Calculated properties

Crystal & Space group & Theory & Remark & Result \\
\hline
CsNpSe$_3$ & Pm$\bar{3}$m & r2SCAN+rVV10 & metallic, and in good metals electrons carry most of the heat & B/G 1.83; compressional wave velocity 3.59 km s⁻¹; transverse sound velocity 2.02 km s⁻¹; average sound velocity 2.24 km s⁻¹; T$_{Debye}$ 209 K; minimum lattice thermal conductivity 0.41 W/(m K) \\
Sr$_2$Pd$_4$Ge$_3$Sb & P$\bar{4}$m2 & r2SCAN & - & average net Bader charge per Sr atom 1.42 e; average net Bader charge per Pd atom -0.68 e; average net Bader charge per Ge atom -0.03 e; average net Bader charge per Sb atom -0.02 e \\
Rb$_2$MnSnI$_6$ & R$\bar{3}$ & r2SCAN+U+rVV10 & - & effective mass of conduction electrons within the a–b plane 0.47 m_e; conduction-band effective mass along c 0.46 m_e \\
TaV$_2$S$_6$ & P$\bar{1}$ & r2SCAN+rVV10 & - & total spin magnetic moment with spin-orbit coupling 2.86 μB per formula unit \\
ordered Cs$_{0.5}$Li$_{0.5}$BCl$_4$ & R$\bar{3}$ & r2SCAN+rVV10 & - & Cs 5p electron count per atom (filled states) 6.0; cesium 5p band centre (filled states only, valence band top at zero) -5.56 eV; B 2p electron count per atom (filled states) 2.1; Cl 3p electron count per atom (filled states) 5.3; chlorine 3p band centre (filled states only, valence band top at zero) -1.60 eV \\
MnSbTe & P3m1 & r2SCAN+rVV10 & - & bare plasma frequency ω$_{pl}$ 4.41 eV; root mean square (RMS) electron velocity on the Fermi surface 6.66 ×10⁵ m/s; resistivity–mean free path product (ρλ) 17.2 ×10⁻¹⁶ Ω m²; minimum plasma energy ħω_p 3.10 eV; max. plasma freq. 4.94 eV; ρλ product along the best axis 13.7 ×10⁻¹⁶ Ω m² \\
Nb$_6$WPd & I4/mmm & r2SCAN & - & calculated band-gap energy 0.00 eV \\
LaAg$_4$Ga$_8$ & I4/mmm & r2SCAN & - & product of resistivity and electron mean free path along the least favourable axis 21.9 ×10⁻¹⁶ Ω m² \\
KNaPtP$_2$ & Cmcm & r2SCAN & - & ΔH$_f$ -0.65 eV atom⁻¹ \\
MoCrMn$_4$ & F$\bar{4}$3m & r2SCAN & - & elastic tensor component C$_{11}$ 187 GPa; elastic tensor component C$_{12}$ 40.6 GPa; elastic tensor component C$_{44}$ 84.1 GPa \\
V$_6$PtGa & Pm$\bar{3}$ & r2SCAN & - & shortest V–V bond length 2.37 Å; shortest V–Pt bond length 2.67 Å; shortest V–Ga bond length 2.68 Å \\
Ca$_2$ScNbO$_6$ & P2$_1$/c & r2SCAN shifted to the HSE06 gap & - & optical absorption edge at 1 μm⁻¹ (direct transitions only) 5.00 eV; calculated blueshift of the absorption onset from the bandgap 0.09 eV; optical absorption edge at 10 μm⁻¹ (direct transitions only) 5.17 eV; direct optical absorption coefficient α at λ = 589 nm 0.00 per μm; ideal solar cell efficiency for a 0.5 μm thick absorber with direct absorption only 0.0 % \\